Simulation summary

- H in the W matrix with 20 ppm Hf solute at a temperature of 270 °C: DFT-PBE trap binding energy 0.239 eV
- hydrogen dissolved in Mo alloyed with 3000 ppm Ti at 150 °C under −0.8 GPa: VASP (PBEsol) (remark: positive pressure is hydrostatic tension) trap binding energy 0.205 eV
- hydrogen dissolved in Rh alloyed with 10000 ppm In at 141 °C under +1.2 GPa: VASP (PBEsol) (remark: positive pressure is hydrostatic tension) trap binding energy 0.0627 eV, apparent diffusivity (log10 of the value in m²/s) -13.08, base-10 logarithm of the apparent Sieverts coefficient in mol/(m³ Pa^½) -0.978, log₁₀[Φ/(mol m⁻¹ s⁻¹ Pa^(−1/2))] -14.06
- H in the Al matrix with 2500 ppm Sc solute at a temperature of 105 °C: our DFT code (LDA) trap binding energy 0.302 eV, log₁₀[Φ/(mol m⁻¹ s⁻¹ Pa^(−1/2))] -15.69